DFT results

- ordered Nb2Te2.5S0.5 (space group No. 8): MACE-MPA-0 (machine-learned potential) Voigt–Reuss–Hill shear modulus 25.52 GPa, polycrystalline Young's modulus (Hill) 64.08 GPa, highest Gamma-point phonon wavenumber of the calculated cell 315.5 cm^-1, νH 0.256, longitudinal acoustic velocity (polycrystalline average) 3.368 km s⁻¹, speed of sound (shear waves, polycrystal) 1.930 km s⁻¹
- Ir (space group No. 194), (0001) surface plane, film thickness 6.6 Å: hybrid DFT (HSE06) (remark: doubtful: it includes the strain energy of another functional's geometry) surface formation energy 2.9 J/m2
- ordered Mg0.2Zn0.8Se0.8Te0.2 (space group No. 44), (010) surface plane, film thickness 4.1 Å: r2SCAN+D3(BJ)-ATM electron affinity χ 3.2 eV
- Ti3Ta2Nb2Ru7 (space group No. 6), neutral vacant Ru site (site 3 of 7), 28-atom host supercell: r2SCAN+SOC N(E) within ~0.4 eV of EF 0.592 states/eV per atom